DFT results

Formula & Symmetry & System & Method & ²⁵Mg NQCC [MHz] & Spin-up minus spin-down electron count in the atom's Voronoi cell [electrons] \\
\hline
MgO & Fm-3m & Sc on Mg's site next to a vacancy of O, charge 0, spin 1/2, about C2v symmetry, nucleus: Mg with 5 O at 2.10 to 2.12 Å, 4.08 Å from the atom with the most spin & DD-PBE0 on HSE06 geometries & 0.80 & -0.022 \\